First-principles data

Task: estimate the PBEsol ΔSCF on r2SCAN+rVV10 geometries result for an F atom (in C5H2F5O2; bonded to C, and to Al of the surface) of reacted hexafluoroacetylacetone (enol) (split into C5H2F5O2 (on Al and N) and F (on Al)) on bare (10-10) face of AlN (coverage 1.08 per nm²) (remark: not checked against measurements; other products may be lower).
Answer: F 1s chemical shift relative to F bonded to C in gas-phase Hhfac, mean over 3 alike atoms -1.47 eV

Q: What does TASK on r2SCAN geometries give for substitutionally Sb-doped MgZnO2 (Pmc21), Sb_Mg on 3.12% of the Mg sites, 6.6×10²⁰ cm⁻³ (ordered alloy, periodic array of neutral dopants, at the undoped r2SCAN lattice, no spin-orbit coupling) (remark: the same calculation in HSE06 missed its lab check; the mass is rough, as the band is strongly mixed)?
A: The m*e,opt is 0.646 m0 and the Drude plasma frequency is 1.19 eV.